DFT results

Calculations on Bi in a dilute Ag–Bi alloy at 350 °C and +0.4 GPa with VASP (PBE) (remark: positive pressure is hydrostatic tension) yield a solute-vacancy binding energy Eb of 0.277 eV, a solute relaxation volume of 13.3 Å³, a jump-rate prefactor of 1.73 THz and a log10 of the impurity diffusion coefficient in cm² s⁻¹ of -11.34.
With DFT (PBEsol), we obtain for Sb in a dilute Cu–Sb alloy at 330 °C and −1.5 GPa (remark: positive pressure is hydrostatic tension) a solute-vacancy binding energy Eb of 0.483 eV and a barrier for the solute jump into a neighboring vacancy of 0.459 eV.